Crystal  Space group  System  Method  Remark  Result  experiment
HgZnSeS  R3m, rhombohedral  periodic 4/4 multilayer  GGA-PBE  -  volume 25.2 Å³/atom  -
Ti2SeS  Pmc21, orthorhombic  periodic 1/1 multilayer  LDA  -  volume 15.4 Å³/atom  -
Cd4Zn2Se3S3  Pm  1 + 1 superlattice  revPBE+D3(BJ)  doubtful: it includes the strain energy of another functional's geometry  formation energy -0.61 eV/atom  -
Pb2SiGeC4  P3m1, trigonal  periodic 2/2 multilayer  PET-OMat-S (machine-learned potential)  -  formation energy 0.95 eV/atom  -
CdCl2  -  freestanding sheet  LDA  -  ionization energy 8.02 eV  -
rock-salt AgCl  Fm-3m  -  HSE06@PBE  -  computed band gap 2.34 eV  band gap 3.2 eV (rock-salt, 300 K, indirect)
K4Cl2IBr  P2/m, monoclinic  periodic 3/3 multilayer  LDA  -  density 2.821 g/cm³; mean distance to the nearest neighbour 3.092 Å; lattice constant a 7.757 Å; lattice constant b 13.44 Å; lattice constant c 7.794 Å; β of the conventional cell 109.4 °  -
SnBiSbTe4  -  sheet, two layers, parallel, Te over a deeper Te  PW91  doubtful  electron affinity 4.16 eV  -
HfMoV2O8  C222  1 + 1 superlattice  GGA-PBEsol  -  mean distance from Hf to its 6 nearest neighbours 2.051 Å  -
InGaSTe  -  freestanding sheet, bilayer, one layer rotated by 180°, S at the hollow site  HSE  doubtful  electron affinity 3.43 eV  -
Ga2SeS  -  freestanding sheet, two monolayers in the same orientation, sulfur above selenium  HSE06@PBE  doubtful  ionization energy 5.97 eV  -
Cu2In5Sn  P4mm, tetragonal  -  BLYP  -  volume 25.9 Å³/atom  -
Ga2PSb  R3m  -  LDA  -  density of states within about 0.4 eV of the Fermi level 0.059 states/eV per atom  -
HfZrW2C2  P3m1  1 + 1 superlattice  GGA-PBEsol  -  density 13.12 g/cm³; mean distance to the nearest neighbour 2.176 Å; lattice constant a 3.105 Å; lattice constant c 10.03 Å; mean distance from Hf to its 3 nearest neighbours 2.238 Å; mean distance from Zr to its 3 nearest neighbours 2.264 Å  -
Ta2Ti2Si3Ge  Pmmm, orthorhombic  periodic 1/1 multilayer  MS2  doubtful: it includes the strain energy of another functional's geometry  formation energy -0.31 eV/atom  -
SnS2  -  freestanding sheet  GGA-PBEsol  -  computed band gap 1.50 eV  -
TaNbCN  P-6m2  2 + 2 superlattice  GGA-PBEsol  -  computed band gap 0.00 eV  -
InTe  -  freestanding sheet, bilayer, one layer rotated by 180°, Te at the hollow site  LDA  -  electron affinity 4.20 eV  -
InGaS2  -  freestanding sheet  PBE+D3(BJ)  doubtful  electron affinity 4.28 eV  -
B2S2Te  -  freestanding sheet  PBE+D3(BJ)  -  work function 3.64 eV  -
WMoSe2S2  P3m1, trigonal  periodic 2/2 multilayer  SevenNet-0+D3(BJ) (machine-learned potential)  -  volume 18.8 Å³/atom  -
YInCl2  -  freestanding sheet, bilayer, 180° twist, Cl on top of Cl  LDA (VWN)  -  density of states within about 0.2 eV of the Fermi level 0.984 states/eV per atom  -
Re6GaIr  P4/nmm  2 + 2 superlattice  r²SCAN  -  volume 14.7 Å³/atom  -
hcp Co  P63/mmc  -  GGA-PBEsol  -  net magnetic moment 1.57 μB/atom  saturation moment per atom 1.7 μB (bulk)
Sb2SeTe2  -  sheet, two layers, parallel, Se over a deeper Te  HSE  -  computed smallest direct gap 0.600 eV  -
Li2VS2  Fmm2, orthorhombic  -  GGA-PBE  -  net magnetic moment 0.37 μB/atom  -
Mg3Sb2As4  P-43m, cubic  -  r²SCAN  -  formation energy -0.21 eV/atom  -
tausonite (SrTiO3)  -  -  r²SCAN  -  computed band gap 2.22 eV  band gap 3.2 eV (bulk)
RbAu3PBr  P3m1, trigonal  -  AM05  -  bulk modulus 17 GPa  -
NbMo3  R-3m, rhombohedral  -  LDA  -  volume 15.6 Å³/atom  -
MoTe2  -  sheet  optB86b-vdW  -  electron affinity 3.95 eV  -
Fe2CoNiB4  Pmm2, orthorhombic  periodic 1/1 multilayer  WC  -  largest spin moment on one atom 0.731 μB  -